First-principles data

Q: What does DFT (r2SCAN) give for the Ge_Si–Si_N center in beta-silicon nitride (charge +2, Cs symmetry, local vibrational mode: the highest of 3, mainly a stretch of N-Si) (remark: may lie within the host's longitudinal optical band)?
A: The isotope shift of the harmonic wavenumber (³⁰Si in place of ²⁸Si at the defect's Si) is -4.3 cm-1.

Task: estimate the DFT (r2SCAN) result for the Al_Zn–Li_Zn center in wurtzite zinc oxide (charge 0, Cs symmetry, local vibrational mode: the 6th highest of 10, in a phonon gap) (remark: its lab check passed, but had no case like this).
Answer: isotope shift of the harmonic wavenumber (⁶Li in place of ⁷Li at the defect's Li) 3.1 cm-1 and isotope shift of the harmonic wavenumber (¹⁸O in place of ¹⁶O at an O 1.94 Å from the defect's Li) -3.6 cm-1

Task: estimate the DFT (r2SCAN) result for the C_S–v_W center in 2H-tungsten disulfide (2H polytype, at the measured lattice, charge 0, C1 symmetry, local vibrational mode: the 6th highest of 6, mostly of atoms other than the defect's C, in a phonon gap) (remark: its lab check passed, but had no case like this).
Answer: isotope shift of the harmonic wavenumber (¹³C in place of ¹²C at the defect's C) -1.0 cm-1

Q: What does DFT (r2SCAN) give for the B_Al–Si_Al center in w-aluminum nitride (charge +1, C1 symmetry, local vibrational mode: the highest of 4) (remark: may lie within the host's longitudinal optical band)?
A: The isotope shift of the harmonic wavenumber (¹⁰B in place of ¹¹B at the defect's B) is 17.8 cm-1, the isotope shift of the harmonic wavenumber (³⁰Si in place of ²⁸Si at the defect's Si) is -2.1 cm-1 and the isotope shift of the harmonic wavenumber (¹⁵N in place of ¹⁴N at an N 1.72 Å from the defect's Si) is -5.7 cm-1.

Task: estimate the DFT (r2SCAN) result for the F_O–Si_Y center in cubic yttrium oxide in Ia-3 (charge 0, C1 symmetry, local vibrational mode: the 3rd highest of 3) (remark: its lab check passed, but had no case like this).
Answer: isotope shift of the harmonic wavenumber (³⁰Si in place of ²⁸Si at the defect's Si) -4.9 cm-1

Q: What does DFT (r2SCAN) give for N on As's site next to O on As's site in zinc-blende GaAs in F-43m (charge +1, Cs symmetry, local vibrational mode: the 5th highest of 6)?
A: The isotope shift of the harmonic wavenumber (¹⁸O in place of ¹⁶O at the defect's O) is -21.0 cm-1.

Q: What does DFT (r2SCAN) give for the Mo_In–Si_In center in bixbyite indium oxide in Ia-3 (charge +2, C1 symmetry, local vibrational mode: the 2nd highest of 4 found about its light atoms) (remark: its lab check passed, but had no case like this)?
A: The isotope shift of the harmonic wavenumber (³⁰Si in place of ²⁸Si at the defect's Si) is -8.5 cm-1.

Task: estimate the DFT (r2SCAN) result for the B_Si–B_Si center in 4H-silicon carbide (4H polytype, charge 0, C1 symmetry, local vibrational mode: the 3rd highest of 4, mostly of atoms other than the defect's B and B, in a phonon gap) (remark: its lab check passed, but had no case like this).
Answer: isotope shift of the harmonic wavenumber (¹⁰B in place of ¹¹B at both of the defect's B) 1.1 cm-1

Q: What does DFT (r2SCAN) give for the C_S–F_S center in 2H-molybdenum disulfide in P6_3/mmc (2H polytype, at the measured lattice, charge 0, C3v symmetry, local vibrational mode: the 2nd highest of 2, 2-fold degenerate)?
A: The isotope shift of the harmonic wavenumber (¹³C in place of ¹²C at the defect's C) is -23.0 cm-1.

Task: estimate the DFT (r2SCAN) result for the As_C–C_i center in cubic diamond (carbon) (charge -1, Cs symmetry, local vibrational mode: the 2nd highest of 5 found about its light atoms) (remark: the defect has a further local mode, which wasn't calculated).
Answer: isotope shift of the harmonic wavenumber (¹³C in place of ¹²C at the defect's C) -38.4 cm-1

Q: What does DFT (r2SCAN) give for the Si_Ga–F_i center in wurtzite gallium nitride in P6_3mc (charge 0, Cs symmetry, local vibrational mode: the highest of 10 found about its light atoms) (remark: further local modes may be missing)?
A: The isotope shift of the harmonic wavenumber (¹⁵N in place of ¹⁴N at an N 1.84 Å from the defect's Si) is -22.9 cm-1.

Q: What does DFT (r2SCAN) give for the v_O–H_i center in cubic scandium oxide in Ia-3 (charge 0, C1 symmetry, local vibrational mode: the highest of 2) (remark: the H fills the vacancy)?
A: The isotope shift of the harmonic wavenumber (D in place of the defect's H) is -372.0 cm-1 and the harmonic H/D wavenumber ratio (D in place of the defect's H) is 1.404.

Task: estimate the DFT (r2SCAN) result for the B_Si defect in sinoite (disilicon dinitride oxide) (charge +1, C1 symmetry, local vibrational mode: the 2nd highest of 3, mostly of atoms other than the defect's B, in a phonon gap) (remark: its lab check passed, but had no case like this).
Answer: isotope shift of the harmonic wavenumber (¹⁰B in place of ¹¹B at the defect's B) 4.4 cm-1

Task: estimate the DFT (r2SCAN) result for the Si_Ge–F_i center in diamond-cubic germanium (at the measured lattice, charge -1, C3v symmetry, local vibrational mode: the highest of 2, mainly a stretch of Si-F) (remark: the cell may be too small; may depend on the cell's size and k-points).
Answer: isotope shift of the harmonic wavenumber (³⁰Si in place of ²⁸Si at the defect's Si) -5.7 cm-1

Q: What does DFT (r2SCAN) give for the Si_Al–H_i center in rhombohedral lanthanum aluminate (charge 0, C1 symmetry, local vibrational mode: the 2nd highest of 3) (remark: may depend on the cell's size and k-points)?
A: The isotope shift of the harmonic wavenumber (D in place of the defect's H) is -376.3 cm-1, the harmonic H/D wavenumber ratio (D in place of the defect's H) is 1.379 and the isotope shift of the harmonic wavenumber (¹⁸O in place of ¹⁶O at an O 1.99 Å from the defect's H) is -2.5 cm-1.

Task: estimate the DFT (r2SCAN) result for Si on Ge's site next to Si on Ge's site in α-quartz GeO2 in P3121 (charge 0, C1 symmetry, local vibrational mode: the highest of 16) (remark: its lab check passed, but had no case like this).
Answer: isotope shift of the harmonic wavenumber (³⁰Si in place of ²⁸Si at both of the defect's Si) -6.1 cm-1 and isotope shift of the harmonic wavenumber (¹⁸O in place of ¹⁶O at an O 1.62 Å from the defect's Si) -43.3 cm-1

Task: estimate the DFT (r2SCAN) result for the B_Mg–F_O center in B1 magnesium oxide (charge +2, Cs symmetry, local vibrational mode: the 2nd highest of 4) (remark: its lab check passed, but had no case like this).
Answer: isotope shift of the harmonic wavenumber (¹⁰B in place of ¹¹B at the defect's B) 41.4 cm-1

Task: estimate the DFT (r2SCAN) result for the O_P–v_In center in ZB indium phosphide (charge -2, C3v symmetry, local vibrational mode: the 2nd highest of 2, in a phonon gap) (remark: its lab check passed, but had no case like this; the cell may be too small).
Answer: isotope shift of the harmonic wavenumber (¹⁸O in place of ¹⁶O at the defect's O) -10.5 cm-1

Task: estimate the DFT (r2SCAN) result for the N_O–Sr_La center in A-lanthanum oxide (charge +3, at a 4-fold site of O, C1 but nearly Cs symmetry, local vibrational mode: the highest of 3) (remark: its lab check passed, but had no case like this).
Answer: isotope shift of the harmonic wavenumber (¹⁵N in place of ¹⁴N at the defect's N) -21.1 cm-1

Q: What does DFT (r2SCAN) give for the F_O–Si_Hf center in ferroelectric orthorhombic hafnium oxide (charge +1, at a 3-fold site of O, C1 symmetry, local vibrational mode: the 3rd highest of 3, mostly of atoms other than the defect's Si and F) (remark: its lab check passed, but had no case like this)?
A: The isotope shift of the harmonic wavenumber (³⁰Si in place of ²⁸Si at the defect's Si) is -0.6 cm-1.

Q: What does DFT (r2SCAN) give for the N_Te–v_Te center in zinc telluride (ZnTe) in F-43m (charge +1, Cs symmetry, local vibrational mode: the 5th highest of 6 found about its light atoms, mostly of atoms other than the defect's N, in a phonon gap) (remark: its lab check passed, but had no case like this; the structure may be metastable in r2SCAN; further local modes may be missing)?
A: The isotope shift of the harmonic wavenumber (¹⁵N in place of ¹⁴N at the defect's N) is -0.1 cm-1.

Q: What does DFT (r2SCAN) give for Si on Hf's site next to a vacancy of Hf in HfSiO4 in I41/amd (charge -4, C2 symmetry, local vibrational mode: the highest of 3 found about its light atoms, in a phonon gap) (remark: its lab check passed, but had no case like this)?
A: The isotope shift of the harmonic wavenumber (³⁰Si in place of ²⁸Si at the defect's Si) is -6.8 cm-1.

Task: estimate the DFT (r2SCAN) result for Li on Ga's site next to N on O's site in beta-Ga2O3 in C2/m (charge +3, at a 4-fold site of Ga and a 3-fold site of O, C1 symmetry, local vibrational mode: the 3rd highest of 3) (remark: its lab check passed, but had no case like this; may lie within the host's longitudinal optical band).
Answer: isotope shift of the harmonic wavenumber (⁶Li in place of ⁷Li at the defect's Li) 19.0 cm-1

Q: What does DFT (r2SCAN) give for the Si_As–H_i center in zinc-blende boron arsenide (charge 0, Cs symmetry, local vibrational mode: the 2nd highest of 9)?
A: The isotope shift of the harmonic wavenumber (D in place of the defect's H) is -192.3 cm-1, the harmonic H/D wavenumber ratio (D in place of the defect's H) is 1.225, the isotope shift of the harmonic wavenumber (³⁰Si in place of ²⁸Si at the defect's Si) is -1.9 cm-1 and the isotope shift of the harmonic wavenumber (¹⁰B in place of ¹¹B at a B 1.22 Å from the defect's H) is 12.3 cm-1.

Q: What does DFT (r2SCAN) give for Ca on Zr's site next to Si on Zr's site in monoclinic ZrO2 in P21/c (charge -2, C1 symmetry, local vibrational mode: the highest of 3, mainly a stretch of O-Si) (remark: its lab check passed, but had no case like this)?
A: The isotope shift of the harmonic wavenumber (³⁰Si in place of ²⁸Si at the defect's Si) is -6.0 cm-1 and the isotope shift of the harmonic wavenumber (¹⁸O in place of ¹⁶O at an O 1.62 Å from the defect's Si) is -39.9 cm-1.

Task: estimate the DFT (r2SCAN) result for the O_P–v_Ga center in zinc-blende gallium phosphide (charge -2, C3v symmetry, local vibrational mode: the 2nd highest of 2, in a phonon gap) (remark: its lab check passed, but had no case like this; the cell may be too small).
Answer: isotope shift of the harmonic wavenumber (¹⁸O in place of ¹⁶O at the defect's O) -9.6 cm-1

Task: estimate the DFT (r2SCAN) result for the Al_Zn–Li_Zn center in zinc-blende ZnSe (charge 0, Cs symmetry, local vibrational mode: the 5th highest of 6).
Answer: isotope shift of the harmonic wavenumber (⁶Li in place of ⁷Li at the defect's Li) 0.5 cm-1

Task: estimate the DFT (r2SCAN) result for the C_Al–Zn_Al center in α-alumina in R-3c (charge +1, C1 symmetry, local vibrational mode: the 2nd highest of 3) (remark: its lab check passed, but had no case like this).
Answer: isotope shift of the harmonic wavenumber (¹³C in place of ¹²C at the defect's C) -40.1 cm-1

Task: estimate the DFT (r2SCAN) result for the Sb_Si–O_i center in zinc-blende Si0.5Ge0.5 (an ordered alloy, charge -1, Cs symmetry, local vibrational mode: the highest of 8, an asymmetric Si-O-Si stretch).
Answer: isotope shift of the harmonic wavenumber (¹⁸O in place of ¹⁶O at the defect's O) -29.8 cm-1

Task: estimate the DFT (r2SCAN) result for the H_i defect in antiferrodistortive strontium titanate (charge +1, C1 but nearly C2v symmetry, local vibrational mode: the highest of 2, mainly a stretch of O-H) (remark: the perfect host has unstable modes in r2SCAN).
Answer: isotope shift of the harmonic wavenumber (D in place of the defect's H) -984.8 cm-1, harmonic H/D wavenumber ratio (D in place of the defect's H) 1.375 and isotope shift of the harmonic wavenumber (¹⁸O in place of ¹⁶O at an O 0.97 Å from the defect's H) -11.4 cm-1

Q: What does DFT (r2SCAN) give for the La_Ca–H_i center in fluorite calcium fluoride (charge 0, C4v symmetry, local vibrational mode: the 2nd highest of 2, 2-fold degenerate)?
A: The isotope shift of the harmonic wavenumber (D in place of the defect's H) is -265.9 cm-1 and the harmonic H/D wavenumber ratio (D in place of the defect's H) is 1.378.

Q: What does DFT (r2SCAN) give for the H_i–H_i center in sphalerite-type cadmium telluride (charge 0, D2d symmetry, local vibrational mode: the 2nd highest of 5, mainly a rattling of the whole H2 molecule, 2-fold degenerate)?
A: The isotope shift of the harmonic wavenumber (D in place of H at both of the defect's H) is -139.5 cm-1 and the harmonic H/D wavenumber ratio (D in place of H at both of the defect's H) is 1.410.